Simulation summary

At the transition-state theory on r2SCAN+rVV10 level, a single Ir adatom on Cu(100) under 3% of biaxial compression (remark: not checked against measurements; the prefactor is assumed, and may be tenfold off) shows a rate per path of exchange with a surface atom (25 °C) of 0.015 s⁻¹, a rate per path of exchange with a surface atom (100 °C) of 11 s⁻¹, a rate per path of exchange with a surface atom (250 °C) of 21000 s⁻¹ and a rate per path of exchange with a surface atom (400 °C) of 1.4e+06 s⁻¹.

At the transition-state theory on r2SCAN+rVV10 level, a single Mo adatom on W(110) with Ag in a quarter of its top layer (remark: not checked against measurements; the added element's arrangement is assumed; the prefactor is assumed, and may be tenfold off) shows a rate per path of exchange with a surface atom (25 °C) of 5.2e-16 s⁻¹, a rate per path of exchange with a surface atom (100 °C) of 2.3e-10 s⁻¹, a rate per path of exchange with a surface atom (250 °C) of 0.00065 s⁻¹ and a rate per path of exchange with a surface atom (400 °C) of 2.4 s⁻¹.